Calculated properties

We ran LDA on Ca2GeSe3 [P-3m1] and found that its CBM effective mass is 0.22 m_e.
When Rb4BeP2 [R-3m] is calculated with r²SCAN+D3(BJ)-ATM, the CBM effective mass is 0.33 m_e.
We ran GLLB-SC on BeZnS2 [I-42d] and found that its CBM effective mass is 0.42 m_e.
When Mg6SnO8 [Fm-3m] is calculated with r²SCAN+rVV10, the CBM effective mass is 0.36 m_e.
We ran r2SCAN on Sc2MoN4 [Fddd] and found that its CBM effective mass is 0.41 m_e.
When KBeSb [P-6m2] is calculated with HSE06, the CBM effective mass is 0.42 m_e.
We ran r2SCAN on Au2MnGeS4 [I-4] and found that its CBM effective mass is 0.16 m_e.
When HfZrTi2Ni4Ge4 [Pm] is calculated with PBEsol (remark: doubtful), the CBM effective mass is 0.77 m_e.
When Cs2Li2MgZnS4 [C222] is calculated with PBEsol+D3(BJ), the CBM effective mass is 0.38 m_e.
We ran SCAN on Ba2AuAlO4 [P4/mmm] (remark: doubtful) and found that its CBM effective mass is 0.95 m_e.
We ran PBEsol on Cd2SnSiP4 [I-4] and found that its CBM effective mass is 0.11 m_e.
When Mg2CdZnO4 [I-42m] is calculated with r2SCAN, the CBM effective mass is 0.27 m_e.
When CsRbCd2P2 [P-3m1] is calculated with TM, the CBM effective mass is 0.06 m_e.
When HfTi2FeOs2Al6 [Imm2] is calculated with r2SCAN (remark: doubtful), the CBM effective mass is 0.38 m_e.
When Ca2TeH2 [I4/mmm] is calculated with LDA, the CBM effective mass is 0.41 m_e.
We ran PBEsol on AgMgZnGaS4 [I-4] and found that its CBM effective mass is 0.19 m_e.